DFT results

PET-OMat-S (machine-learned potential) run on ordered InP0.125As0.875 (space group R3m, No. 160) finished: shear modulus (VRH average) = 26.44 GPa, Young's modulus E in the Hill approximation = 67.29 GPa, C11 = 89.64 GPa, C12 = 31.88 GPa, C13 = 25.91 GPa, C33 = 97.04 GPa
SevenNet-l3i5+D3(BJ) (machine-learned potential) run on CdMgO3Zn (space group R3m, No. 160) finished: shear modulus (VRH average) = 28.03 GPa, Young's modulus E in the Hill approximation = 77.82 GPa, C11 = 154.2 GPa, C12 = 92.97 GPa, C13 = 92.17 GPa, C33 = 182.1 GPa
DFT (PBEsol) run on Al5N2P3 (space group Imm2, No. 44) finished: shear modulus (VRH average) = 60.75 GPa, Young's modulus E in the Hill approximation = 155.1 GPa, Poisson's ratio (Hill) = 0.276, Vickers hardness predicted by an empirical model = 9.173 GPa, longitudinal sound velocity vl (polycrystalline) = 8.521 km s⁻¹, polycrystalline transverse sound velocity = 4.738 km s⁻¹
PET-OMAD-S (machine-learned potential) run on W4Ru (space group I4/m) finished: shear modulus (VRH average) = 106.3 GPa, Young's modulus E in the Hill approximation = 285.4 GPa, C11 = 436.0 GPa, C12 = 213.1 GPa, C13 = 248.7 GPa, C33 = 415.7 GPa
PET-OMat-S (machine-learned potential) run on Ag2LaY (space group Fm-3m, No. 225) finished: shear modulus (VRH average) = 15.52 GPa, Young's modulus E in the Hill approximation = 42.63 GPa, C11 = 76.66 GPa, C12 = 45.99 GPa, C44 = 15.64 GPa, Poisson's ratio (Hill) = 0.374
PET-OMAD-S (machine-learned potential) run on As4B2In5Sb3 (space group R3m, No. 160) finished: shear modulus (VRH average) = 19.85 GPa, Young's modulus E in the Hill approximation = 53.26 GPa, C11 = 75.70 GPa, C12 = 43.02 GPa, C13 = 38.00 GPa, C33 = 123.8 GPa
BEEF-vdW run on ordered Sc0.5Ga0.25Al0.25N (space group P4/mmm, No. 123) finished: shear modulus (VRH average) = 146.4 GPa, Young's modulus E in the Hill approximation = 351.6 GPa, C11 = 426.5 GPa, C12 = 46.84 GPa, C13 = 122.0 GPa
DFT (PBEsol) run on RbK2P (space group Fm-3m) finished: shear modulus (VRH average) = 9.44 GPa, Young's modulus E in the Hill approximation = 23.99 GPa, C11 = 24.08 GPa, C12 = 14.02 GPa, C44 = 14.38 GPa
PET-OMAD-S+D3(BJ) (machine-learned potential) run on BiSbSeTe2 (space group P2/m) finished: shear modulus (VRH average) = 20.94 GPa, Young's modulus E in the Hill approximation = 54.48 GPa, Γ-point frequency of the computational cell's topmost phonon branch = 164.4 cm-1, Sb2SeTe2–Bi2SeTe2 mixing energy (R-3m endmembers as reference) = -0.258 meV per atom, Poisson's ratio (Hill) = 0.301
DFT (PBEsol) run on Ga2MgN4Sn (space group Pmm2, No. 25) finished: shear modulus (VRH average) = 75.29 GPa, Young's modulus E in the Hill approximation = 193.6 GPa, Poisson's ratio (Hill) = 0.285, longitudinal sound velocity vl (polycrystalline) = 6.719 km s⁻¹, polycrystalline transverse sound velocity = 3.682 km s⁻¹
PET-MAD-S 1.6 (machine-learned potential) run on ordered Ba0.5Ca0.5CuP (space group P-3m1, No. 164) finished: shear modulus (VRH average) = 46.97 GPa, Young's modulus E in the Hill approximation = 114.5 GPa, C11 = 146.5 GPa, C12 = 32.19 GPa, C13 = 38.33 GPa, C33 = 106.5 GPa
PET-OMat-S (machine-learned potential) run on ordered Cd0.25Hg0.25Zn0.5Te0.5Se0.5 (space group Cm, No. 8) finished: shear modulus (VRH average) = 17.67 GPa, Young's modulus E in the Hill approximation = 46.48 GPa, Γ-point frequency of the computational cell's topmost phonon branch = 193.8 cm-1, CdHgZn2Te4–CdHgZn2Se4 mixing energy (Cm endmembers as reference) = 9.317 meV per atom, Poisson's ratio (Hill) = 0.315, longitudinal sound velocity vl (polycrystalline) = 3.317 km s⁻¹
DFT (r2SCAN) run on β-cristobalite silicon dioxide (space group I-42d, No. 122) finished: shear modulus (VRH average) = 32.74 GPa, Young's modulus E in the Hill approximation = 66.91 GPa, total energy with respect to the P41212 structure = -1.21 meV per atom, Poisson's ratio (Hill) = 0.022, longitudinal sound velocity vl (polycrystalline) = 5.502 km s⁻¹ [experiment: SiO2 (amorphous): shear modulus = 32 GPa (293 K), Young's modulus = 72.4 GPa (fiber), Poisson's ratio = 0.17, longitudinal speed of sound = 5.8 km/s (298 K)]
SevenNet-0 (machine-learned potential) run on AlPtZr (space group P6_3/mmc, No. 194) finished: shear modulus (VRH average) = 33.54 GPa, Young's modulus E in the Hill approximation = 93.73 GPa, C11 = 236.7 GPa, C12 = 164.3 GPa, C13 = 127.8 GPa, C33 = 144.8 GPa
DFT (r2SCAN) run on AlGa2N3 (space group Imm2, No. 44) finished: shear modulus (VRH average) = 118.3 GPa, Young's modulus E in the Hill approximation = 297.4 GPa, Poisson's ratio (Hill) = 0.257, Vickers hardness predicted by an empirical model = 17.87 GPa, longitudinal sound velocity vl (polycrystalline) = 8.331 km s⁻¹
PET-OMat-S (machine-learned potential) run on KAg3TiSe4 (space group P-43m) finished: shear modulus (VRH average) = 4.87 GPa, Young's modulus E in the Hill approximation = 13.85 GPa, C11 = 43.35 GPa, C12 = 22.34 GPa, C44 = 2.75 GPa, Poisson's ratio (Hill) = 0.421
MACE-MPA-0 (machine-learned potential) run on Zr8SiGe3 (space group P422) finished: shear modulus (VRH average) = 75.03 GPa, Young's modulus E in the Hill approximation = 185.1 GPa, Γ-point frequency of the computational cell's topmost phonon branch = 228.8 cm-1, Zr2Si–Zr2Ge mixing energy (I4/mcm endmembers as reference) = 2.374 meV per atom, Poisson's ratio (Hill) = 0.234, longitudinal sound velocity vl (polycrystalline) = 5.647 km s⁻¹
PET-OMAD-S (machine-learned potential) run on Mg3Pd6Ag2Au (space group C2/m) finished: shear modulus (VRH average) = 49.72 GPa, Young's modulus E in the Hill approximation = 132.4 GPa, Γ-point frequency of the computational cell's topmost phonon branch = 257.8 cm-1, MgPd2Ag–MgPd2Au mixing energy (P4/mmm endmembers as reference) = -0.770 meV per atom, Poisson's ratio (Hill) = 0.331, longitudinal sound velocity vl (polycrystalline) = 4.422 km s⁻¹
PET-OMat-S (machine-learned potential) run on ordered Al0.75In0.25P0.75Sb0.25 (space group Pmm2, No. 25) finished: shear modulus (VRH average) = 36.68 GPa, Young's modulus E in the Hill approximation = 92.83 GPa, Γ-point frequency of the computational cell's topmost phonon branch = 426.5 cm-1, In4P3Sb–Al4P3Sb mixing energy (Pmm2 endmembers as reference) = 6.431 meV per atom, Poisson's ratio (Hill) = 0.265, Vickers hardness predicted by an empirical model = 5.539 GPa
DFT (PBEsol) run on B4P2AsSb (space group R3m) finished: shear modulus (VRH average) = 124.2 GPa, Young's modulus E in the Hill approximation = 287.9 GPa, C11 = 315.3 GPa, C12 = 56.93 GPa, C13 = 43.21 GPa
PET-OMAD-S (machine-learned potential) run on Cu3Ru5 (space group P-6m2, No. 187) finished: shear modulus (VRH average) = 114.7 GPa, Young's modulus E in the Hill approximation = 295.4 GPa, C11 = 429.6 GPa, C12 = 159.1 GPa, C13 = 132.3 GPa, C33 = 390.2 GPa
PET-OMAD-S (machine-learned potential) run on MoNi2 (space group P6/mmm) finished: shear modulus (VRH average) = 82.90 GPa, Young's modulus E in the Hill approximation = 223.3 GPa, C11 = 390.0 GPa, C12 = 218.3 GPa, C13 = 122.1 GPa, C33 = 482.5 GPa
MACE-MPA-0 (machine-learned potential) run on O5SbTa (space group P4/nmm, No. 129) finished: shear modulus (VRH average) = 41.69 GPa, Young's modulus E in the Hill approximation = 111.9 GPa, C11 = 176.2 GPa, C12 = 110.8 GPa, C13 = 82.29 GPa, C33 = 167.6 GPa
PET-OMat-S (machine-learned potential) run on ordered ScZr0.25Ti0.75In (space group C2/m, No. 12) finished: shear modulus (VRH average) = 42.07 GPa, Young's modulus E in the Hill approximation = 107.3 GPa, Γ-point frequency of the computational cell's topmost phonon branch = 228.5 cm-1, ScZrIn–ScTiIn mixing energy (P63/mmc endmembers as reference) = -0.111 meV per atom, Poisson's ratio (Hill) = 0.275, longitudinal sound velocity vl (polycrystalline) = 4.910 km s⁻¹